Calculated properties

r²SCAN run on KBrO₂F₂ [Cmcm] finished: energy above the hull (EAH) = 111 meV atom⁻¹, cohesive energy (E_coh) = 2.75 eV per atom, volumetric mass density = 2.64 g/cm³
r²SCAN+rVV10 run on TaHSe₂ [R3m] finished: density of states effective mass for electrons = 2.0 m_e, N_C (300 K) = 6.9e+19 cm^-3, energy difference between the first and second conduction bands = 0.79 eV, hole effective mass = 0.92 m_e, hole DOS mass m_dh = 2.5 m_e, effective DOS N_v (T = 300 K) = 1e+20 cm^-3
r²SCAN+rVV10 run on AuSeO₃ [P-1] finished: energy above the hull (EAH) = 68 meV atom⁻¹, cohesive energy (E_coh) = 3.48 eV per atom, volumetric mass density = 6.65 g/cm³, formation energy per atom including spin-orbit coupling = -0.466 eV per atom
r²SCAN+rVV10 run on K₃SnIrCl₈ [Pmn2₁] finished: mean atomic volume = 26 Å³/atom